Formula, Space group, System, Theory, Remark, Result
CsScCl3, P63/mmc, -, LDA, -, N(E) within ~0.2 eV of EF 0.477 states/eV per atom
LiAg2Sn, Fm-3m, in the unit cell of LiPd2Sn, PBEsol, -, N(E) within ~0.2 eV of EF 0.204 states/eV per atom; avg. Fermi velocity vF 13.09 10⁵ m/s; G_Hill 30.33 GPa; VRH Young's modulus 85.18 GPa; elastic stiffness constant C11 158.8 GPa; elastic stiffness constant C12 143.3 GPa
rock-salt InSb, Fm-3m, -, r2SCAN, -, N(E) within ~0.2 eV of EF 0.609 states/eV per atom; avg. Fermi velocity vF 9.870 10⁵ m/s
Hf2Zr2C3N, R3m, +1.5% strain applied along the [0001] axis, PBEsol, -, N(E) within ~0.2 eV of EF 0.164 states/eV per atom
hcp cadmium, P6_3/mmc, +1% equibiaxial strain in (0001), AM05, doubtful, N(E) within ~0.2 eV of EF 0.257 states/eV per atom
YNi2Si2, I4/mmm, -1% uniaxial strain along [001], r2SCAN, -, N(E) within ~0.2 eV of EF 0.555 states/eV per atom
AgCu2In, P4/mmm, -, WC, -, N(E) within ~0.2 eV of EF 0.284 states/eV per atom
manganese telluride, P6_3/mmc, -, LDA (VWN), doubtful, N(E) within ~0.2 eV of EF 0.509 states/eV per atom